Simulation summary

We ran LDA on antipolar orthorhombic Hf0.5Zr0.5O2 (Pbca) with 3.12% of the cations replaced by Y and 1.56% of the anions by H (stress-free, one quasi-random Zr16Hf15YO63H cell) (remark: not checked against measurements) and found that its energy relative to the polar Pca21 phase is -13.0 meV per formula unit.

When a C–B defect pair (C_Si–B_Si) in 4H-carborundum in P63mc (4H polytype, charge 0, C1 symmetry, local vibrational mode: the highest of 5 found about its light atoms, mostly of atoms other than the defect's C and B, in a phonon gap) is calculated with r2SCAN (remark: further local modes may be missing), the share of the mode's kinetic energy (on a C 1.68 Å from the defect's C) is 0.29, the share of the mode's kinetic energy (on a C 1.69 Å from the defect's C, the higher in share of 2 such) is 0.08, the share of the mode's kinetic energy (on a C 1.64 Å from the defect's B, the higher in share of 2 such) is 0.08, the share of the mode's kinetic energy (on a C 1.69 Å from the defect's C, the lower in share of 2 such) is 0.06, the share of the mode's kinetic energy (on a C 1.64 Å from the defect's B, the lower in share of 2 such) is 0.05 and the share of the mode's kinetic energy (on the defect's C) is 0.04.

We ran harmonic transition-state theory on r2SCAN+rVV10//rev-vdW-DF2 on the bond-breaking step CH3CH2I* → CH3CHI* + hydrogen adatom on molybdenum (110) with a preadsorbed C6H6 density of 1.7 nm⁻² (1.75 nm² cell) (remark: the same calculation in rev-vdW-DF2 missed its lab check on clean surfaces' barriers; any barrier to entering the layer is left out; only an estimate, as no saddle converged; may be too fast, as any rise to the separated fragments isn't counted; a reactant or product has no intact minimum; further bonds break past the saddle) and found that its log10 of the reaction probability per collision from the gas (300 °C, if the layer doesn't block it) is 0.0.

We ran rev-vdW-DF2 on the reaction cyclo[C(CHC)CCCHCH]* → cyclo[CCCCHCH]* + CHC* on Ru(10-15) precovered with 8.9 O per nm² (1.35 nm² cell) (remark: this method missed its lab check on clean surfaces' barriers; the layer rearranges into a higher form than its reference, and a lower one may exist; the search may have missed a lower arrangement of the layer) and found that its activation barrier from the adsorbed reactant is 1.50 eV, its reverse activation barrier from the separately adsorbed products is 0.65 eV and its energy of the transition state less that on the clean surface, both relative to the gas is 2.18 eV.

We ran G0W0@ωB97X-D3(BJ)//ωB97X-D3(BJ) on gaseous CrS (name: chromium monosulfide) (remark: not checked against measurements; spin-contaminated) and found that its binding energy of occupied level 7 (counted from the highest, with levels of like energy grouped) is 9.7 eV, its binding energy of occupied level 8 (counted from the highest, with levels of like energy grouped) is 9.9 eV, its binding energy of occupied level 9 (counted from the highest, with levels of like energy grouped) is 10.0 eV, its binding energy of occupied level 10 (counted from the highest, with levels of like energy grouped) is 18.9 eV and its binding energy of occupied level 11 (counted from the highest, with levels of like energy grouped) is 19.7 eV.

We ran rev-vdW-DF2//r2SCAN+rVV10 on the reaction Al* + F* + Zn(C2H5)2(g) → Al(C2H5)* + ZnF(C2H5)(g) at a top Al atom (originally bonded to 3 N and 3 F) on AlN(0001):F (3 F per 4 top Al) (1.33 nm² cell) (remark: not checked against measurements; the polar slab has an unscreened field) and found that its reaction energy of the ligand's uptake is 0.56 eV.

We ran HSE06 on Pd at the Ti position (Pd_Ti) in rutile titanium(IV) oxide in P42/mnm (net spin 2 μB at charge +2 and 1 μB at charge +1) (remark: the same atoms are lower as another defect; depends on the cell's size; the host also self-traps holes; such energies were too low in their lab check) and found that its vertical photoionization energy (hole release from charge +2) is 1.38 eV.

We ran HSE06 on a H–Si defect pair (H_i–Si_Y) in cubic yttrium sesquioxide (charge +1, spin 1/2, on the Y site with 6 O at a mean 2.28 Å, about C1 symmetry, nucleus: O with 1 Si at 1.67 Å and 3 Y at 2.36 to 2.54 Å, 1.67 Å from the atom with the most spin) (remark: this charge is never the stable one) and found that its principal ¹⁷O hyperfine value (smallest in size) is -42.2 MHz, its principal ¹⁷O hyperfine value (middle in size) is -42.8 MHz, its principal ¹⁷O hyperfine value (largest in size) is -73.7 MHz and its core-polarization part of the isotropic ¹⁷O hyperfine coupling is 7.58 MHz.

We ran PBEsol on the band of the O-H stretch of hydrogen-bonded OH bonded to Si (the lower in wavenumber of 2 such; one mode per cell) at the reacting site after the step Ge-O-H* + Hf(NMe2)4 → Ge-O-Hf(NMe2)3* + HNMe2 (earlier: GeCl4 binds at O-H and loses Cl as HCl, then H2O replaces the grafted group's Cl with OH, releasing HCl (three times)) on α-cristobalite SiO2(101) with a single-silanol density of 4.9 nm⁻² (1.6 nm² cell) (remark: not checked against measurements; the product may have lower forms; rough, from few k-points) and found that its infrared intensity (per cell, summed over both in-plane directions) is 1400 km/mol.

We ran RPBE on r2SCAN geometries on the recoil ejection of SiI from the surface of Si(111):H (1 H per top Si) after H → I exchange at 5.2 sites/nm² (kick along the outward normal to the group SiI as a whole, which has 3 Si-Si bonds to the surface and whose Si lies 2.45 Å below the highest atom, 1.15 nm² cell at 0 K) (remark: the same calculation in r2SCAN missed its lab check on differences between elements' cohesive energies) and found that its frozen-atom removal energy (to take neutral SiI far away with every atom frozen) is 4.81 eV.

We ran LDA on a bilayer of PtSSe (S-Pt-Se from the bottom) on GaS in AbbA BaC stacking (sites lettered from the bottom, anions in capitals, strained to a common lattice) (remark: not checked against measurements) and found that its valence band maximum relative to the vacuum above is -5.357 eV and its conduction band minimum relative to the vacuum above is -4.292 eV.

When a free-standing wire, 0.58 nm across and running along [10-10], of tantalum disilicide (TaSi2) in P6222 (15 atoms per repeat, as Ta5Si10) is calculated with PBEsol on rescaled r2SCAN geometries (remark: this method missed its lab check on elements' work functions; partly reconstructed from the ideal cut), the work function is 4.36 eV.